amorphous Si3N4 with 4.3×10¹⁴ cm⁻² NH2 and 4.3×10¹⁴ cm⁻² NH, MoOF4 adsorbed, A = 1.16 nm², P = 10 Pa
functional: transition-state theory on rev-vdW-DF2//r²SCAN+rVV10
remark: not checked against measurements; an electron probably moves on adsorption; one patch of a glass that a learned potential made; the slab has a lower form
log10 of the equilibrium fractional coverage by the intact molecule, ignoring reactions (250 °C): -1.1

bare W(110) surface, hexafluoroacetylacetone (enol) adsorbed, A = 1.13 nm², P = 10 Pa
functional: transition-state theory on optB88-vdW//r²SCAN+rVV10
remark: not checked against measurements
log10 of the equilibrium fractional coverage by the intact molecule, ignoring reactions (250 °C): 0.0

amorphous SiO2 film surface with an areal OH density of 4.1/nm², HfCl4 adsorbed on a full inhibitor layer of (3-aminopropyl)triethoxysilane (bound by APTES + H* → SiC7H18NO2* + C2H6O; 1.4 per nm²), less one molecule per cell,, A = 1.45 nm², P = 10 Pa
functional: transition-state theory on HSE06-D3(BJ)//r²SCAN+rVV10
remark: not checked against measurements; one patch of a glass that a learned potential made; the slab has a lower form; with estimated vibrations
log10 of the equilibrium fractional coverage by the intact molecule, ignoring reactions (250 °C): 0.0

bare Cu(111) surface, bis(ethylcyclopentadienyl)ruthenium adsorbed on a full inhibitor layer of 1-hexyne (bound by BuCCH → C6H9* + ½ H2; 6.1 per nm²), A = 1.48 nm², P = 10 Pa
functional: transition-state theory on r²SCAN+rVV10
remark: not checked against measurements; with estimated vibrations
log10 of the equilibrium fractional coverage by the intact molecule, ignoring reactions (250 °C): -11.2

amorphous HfO2 film surface with an areal OH density of 6.7/nm², (tert-butyl)phosphine adsorbed, A = 1.19 nm², P = 10 Pa
functional: transition-state theory on rev-vdW-DF2//r²SCAN+rVV10
remark: not checked against measurements; one patch of a glass that a learned potential made
log10 of the equilibrium fractional coverage by the intact molecule, ignoring reactions (250 °C): -5.3

unpassivated a-Al2O3 slab without adsorbates, MoCl5 adsorbed, A = 1.11 nm², P = 10 Pa
functional: transition-state theory on optB88-vdW//r²SCAN+rVV10
remark: not checked against measurements; one patch of a glass that a learned potential made; the adsorbed molecule has a nearly broken bond
log10 of the equilibrium fractional coverage by the intact molecule, ignoring reactions (250 °C): 0.0

bare Ru(0001) surface, pentakis(dimethylamido)tantalum adsorbed, A = 1.01 nm², P = 10 Pa
functional: transition-state theory on optB88-vdW//r²SCAN+rVV10
remark: not checked against measurements
log10 of the equilibrium fractional coverage by the intact molecule, ignoring reactions (250 °C): -3.4

bare Mo(110) surface, Mo(CO)6 adsorbed on a full inhibitor layer of benzotriazole (bound by benzotriazole → C6H5N3*; 2.0 per nm²), less one molecule per cell,, A = 1.54 nm², P = 10 Pa
functional: transition-state theory on rev-vdW-DF2//r²SCAN+rVV10
remark: not checked against measurements; the adsorbed molecule has taken so much charge that it has all but reacted; with estimated vibrations
log10 of the equilibrium fractional coverage by the intact molecule, ignoring reactions (250 °C): 0.0